Formula	Symmetry	Functional	Result
orthorhombic NiInO3	No. 62	hybrid DFT (HSE06)	calculated bandgap energy 0.0 eV
YZrGa4	Immm	DFT (r2SCAN)	Fermi-level DOS projected onto Y 4d orbitals (per eV per Y atom) 0.55; Fermi-level DOS projected onto Zr 4d orbitals (per eV per Zr atom) 0.68; Fermi-level DOS projected onto Ga 4s orbitals (per eV per Ga atom) 0.009; Fermi-level DOS projected onto Ga 4p orbitals (per eV per Ga atom) 0.13
monoclinic C17H16ClCuN3O2	No. 4	r2SCAN+rVV10	net magnetic moment μ 0.0 Bohr magnetons per atom
Pd8GeAs2	C2/m	DFT (r2SCAN)	principal EFG component Vzz at the Ge site 6.40 ×10²¹ V/m²; asymmetry parameter η of the Ge EFG tensor 0.45; unsigned quadrupole coupling constant (QCC) of Ge 30.3 MHz; highest nuclear quadrupole resonance frequency of germanium 4.97 MHz; principal EFG component Vzz at the As site 3.23 ×10²¹ V/m²; asymmetry parameter η of the As EFG tensor 0.82
trigonal ZrTeSe	No. 156	r2SCAN+rVV10	C_abs/V of a small sphere in water (400–700 nm) 18 μm²/μm³; C_abs/V of a small sphere in water (700–1350 nm) 2.6 μm²/μm³
cubic NbV4Sn	No. 216	DFT (r2SCAN)	C_abs/V of a small sphere in water (400–700 nm) 12 μm²/μm³; C_abs/V of a small sphere in water (700–1350 nm) 3.8 μm²/μm³
cubic Fe3Al (triiron aluminide)	No. 223	DFT (r2SCAN)	average Fe Bader charge -0.45 e; average Al Bader charge 1.34 e
monoclinic Tl2YPaSe4	No. 10	r2SCAN+rVV10	mean atomic volume 29 A^3/atom
monoclinic Zr2CuGe	No. 11	DFT (r2SCAN)	incompressibility 134 GPa
tetragonal Sr2BiAs2	No. 127	r2SCAN+rVV10	elastic constant C11 76.1 GPa; elastic constant C12 45.9 GPa; elastic constant C13 27.7 GPa; elastic constant C33 84.9 GPa; elastic constant C44 23.4 GPa; elastic constant C66 35.2 GPa
tetragonal Mg5InAl	No. 123	DFT (r2SCAN)	bare intraband plasma frequency ħω_p 6.24 eV; lowest bare plasma energy over all polarisations 6.07 eV; lowest volume plasmon energy Ep 11.41 eV; LSPR quality factor −ε′/ε″ (λ = 633 nm) 1.1; solar absorptance at zero transmittance 21 %; luminous transmittance of a 10 nm thick film 16 %
RuZn4	I4/m	DFT (r2SCAN)	L* (CIELAB colour) 78; colour parameter a* -1; CIELAB yellow-blue coordinate b* 2; CIELAB chroma C* 2
orthorhombic FrBrF4	No. 71	DFT (r2SCAN)	valence-band separation Ev1 − Ev2 0.28 eV
trigonal CsRbHfCl6	No. 163	r2SCAN+rVV10	me* (DOS) 9.8 m_e; effective DOS Nc (T = 300 K) 7.6e+20 cm⁻³; energy separation between the two lowest conduction bands 0.00 eV; hole eff. mass 5.5 m_e; effective hole mass for density of states calculations 9.2 m_e; NV (300 K) 7e+20 cm⁻³
ScRh6Sb4	P-6m2	DFT (r2SCAN)	real permittivity ε′ at 633 nm 4.8; imaginary part of the dielectric constant at a wavelength of 633 nm 20
hexagonal Sc4SnN3	No. 194	DFT (r2SCAN)	energy width ΔE of the hyperbolic window 0.00 eV; mean interband ε″ (800–2500 nm) 27